Ag2InBi2 (space group P21/m) / r²SCAN+rVV10 / bandwidth of hyperbolic dispersion: 0.00 eV / average interband ε₂ between 800 and 2500 nm: 71
BiTiS2 (space group P3m1) / r²SCAN+rVV10 / bandwidth of hyperbolic dispersion: 0.00 eV / average interband ε₂ between 800 and 2500 nm: 23
Sc3Ni4Zn (space group R-3m) / r²SCAN / bandwidth of hyperbolic dispersion: 0.00 eV / average interband ε₂ between 800 and 2500 nm: 22
YPt2Ge2 (space group C2/m) / r²SCAN / bandwidth of hyperbolic dispersion: 0.00 eV / average interband ε₂ between 800 and 2500 nm: 23
La2Ni2Al (space group P4/mbm) / r²SCAN / bandwidth of hyperbolic dispersion: 0.00 eV / average interband ε₂ between 800 and 2500 nm: 43
Y6GeSb3Se2 (space group C2/m) / r²SCAN+rVV10 / bandwidth of hyperbolic dispersion: 0.00 eV / average interband ε₂ between 800 and 2500 nm: 4.1
CaPdIn6 (space group P4/mmm) / r²SCAN / bandwidth of hyperbolic dispersion: 0.00 eV / average interband ε₂ between 800 and 2500 nm: 34
Mg3RhIn (space group C2/m) / r²SCAN / bandwidth of hyperbolic dispersion: 0.00 eV / average interband ε₂ between 800 and 2500 nm: 37
La2ZrAu3Al4 (space group P-4m2) / r²SCAN / bandwidth of hyperbolic dispersion: 0.00 eV / average interband ε₂ between 800 and 2500 nm: 37
NiAuGa4 (space group P4/mmm) / r²SCAN / bandwidth of hyperbolic dispersion: 0.00 eV / average interband ε₂ between 800 and 2500 nm: 34
MgNiAl3 (space group Pnma) / r²SCAN / bandwidth of hyperbolic dispersion: 0.00 eV / average interband ε₂ between 800 and 2500 nm: 64
Ca4Cu (space group C2/m) / r²SCAN / bandwidth of hyperbolic dispersion: 0.00 eV / average interband ε₂ between 800 and 2500 nm: 30
Y3CuGa3 (space group C2/m) / r²SCAN / bandwidth of hyperbolic dispersion: 0.00 eV / average interband ε₂ between 800 and 2500 nm: 35
ordered YRh2Sn0.5Ge1.5 (space group P-4m2) / r²SCAN / bandwidth of hyperbolic dispersion: 0.00 eV / average interband ε₂ between 800 and 2500 nm: 36
Sr2Ni4Ga3Sn (space group P-4m2) / r²SCAN / bandwidth of hyperbolic dispersion: 0.00 eV / average interband ε₂ between 800 and 2500 nm: 38
Ca2Rh4Ge3Sb (space group P-4m2) / r²SCAN / bandwidth of hyperbolic dispersion: 0.00 eV / average interband ε₂ between 800 and 2500 nm: 39